Simulation summary

Formula  Space group  System  Method  Remark  Result
Li2PbSiSe4  Pmm2  at 2 GPa  MACE-MPA-0 (machine-learned potential)  doubtful: it relaxed to a cell whose proportions differ from the given one's by over 8%  mean atomic volume 21.6 Å^3/atom
trigonal TiMoN$_2$  No. 164  at 5 GPa  MACE-MPA-0 (machine-learned potential)  without LO-TO splitting  maximum zone-center phonon frequency (no LO-TO splitting) 564 cm-1
hexagonal MoP  -  -  SevenNet-l3i5 (machine-learned potential)  -  lowest optical-branch frequency at the BZ center (negative for an imaginary mode) 331.9 cm-1
monoclinic AgBO$_2$  No. 14  -  DFT-HSE06  -  calculated band gap E$_g$ 2.72 eV
monoclinic ordered Mg$_{0.25}$Zn$_{0.75}$S  No. 6  -  DFT-PBEsol  -  orientationally averaged effective hole mass (harmonic average) 0.453 m₀
orthorhombic Nb$_3$Mo$_2$CN$_4$  No. 38  -0.75% biaxial strain in the (001) plane  DFT-PBE  -  longest Mo bond length in the first coordination shell 2.206 Å; strain component in the direction normal to (001) 0.413 %
hexagonal RuIr  No. 187  +1% biaxial strain in the (10-10) plane, other dimensions held  PET-OMat-S (machine-learned potential)  -  E$_{strain}$ 6.548 meV per atom; mean biaxial stress (tension positive) 7.172 GPa
GeCr2SiSe6  R3  -  r2SCAN+rVV10  -  largest local spin magnetic moment μ$_{spin}$ 2.964 Bohr magnetons
GeTe  -  isolated sheet  DFT-HSE06  -  calculated smallest valence-to-conduction band gap at the same k-point 0.978 eV
monoclinic Na$_4$FeNi$_2$O$_6$  No. 12  -  PBE+U  -  formation energy from the elements -1.38 eV per atom
CaAl2HfO6  P4/mmm  -  DFT-r2SCAN  -  orientationally averaged effective hole mass (harmonic average) 0.828 m₀
Ca2FeO3Cl  -  sheet  DFT-PBE  -  density of electronic states g(E) within roughly 0.2 eV on either side of the Fermi level 0.356 states/eV per atom; spin polarisation in the vicinity of the Fermi level -71.76 %; largest local spin magnetic moment μ$_{spin}$ 3.445 Bohr magnetons
PdCd3  Pm-3m  +3% uniaxial strain along [001]  DFT-PBEsol  without LO-TO splitting  maximum zone-center phonon frequency (no LO-TO splitting) 160 cm-1
cubic CdPb$_3$Te$_4$  No. 221  +0.8% biaxial strain in the (001) plane  GFN1-xTB (tight binding)  -  mean atomic volume 30.3 Å^3/atom
cubic ordered Si$_{0.625}$Ge$_{0.375}$  No. 215  -2% biaxial strain in the (110) plane  B3LYP  -  calculated smallest valence-to-conduction band gap at the same k-point 1.376 eV
cubic SrSnSe$_2$  No. 227  -  PET-MAD-S 1.6 (machine-learned potential)  -  bulk modulus B 48 GPa